Computed values

| Formula | System | Method | Remark | Core-level Si 2p3/2 binding energy (from the vacuum level of the adsorbate-free surface, calibrated to one measured line) [eV] | Core-level Si 2p3/2 binding-energy shift (relative to the substrate's own line) [eV] |
|---|---|---|---|---|---|
| bare Si(100) slab with p(2×2) dimer buckling | surface Si atom (bonded to 3 Si, and to C of the adsorbate; 0.3 Å below the adsorbate-free surface's top heavy atom) beside reacted acetylacetone (enol) (split into C5H7O (on Si) and OH (on Si)), θ = 0.85 nm⁻² | HSE06 ΔSCF on r²SCAN+rVV10 geometries | other products may be lower | 104.73 | 0.44 |